Computed values

We ran PBE on Ti2CO2 in No. 119 (at 2 GPa) (remark: without LO-TO splitting) and found that its highest Γ-point phonon frequency is 725 cm^-1.
We ran PBEsol on ordered MnSe0.5Te0.5 in No. 187 and found that its net spin moment is 0.0 μB/atom.
We ran PBE on CrFePd2P2 in P-62m and found that its formation energy is -0.3 eV per atom.
When ordered W0.25Mo0.75Te2 in No. 187 (-1% uniaxial strain parallel to [11-20]) is calculated with LDA, the E_strain is 1.033 meV atom⁻¹ and the uniaxial normal stress (compression negative) is -1.390 GPa.